{"formula": "CsMgP", "sg": "P4/nmm", "xc": "DD-r2SCANH", "calculated electronic band gap [eV]": 2.41}
{"formula": "titanite-type CaGe2O5", "sg": "C2/c, monoclinic", "case": "biaxially strained by +2% in the (001) plane", "xc": "DFT-HSE06", "calculated electronic band gap [eV]": 4.39}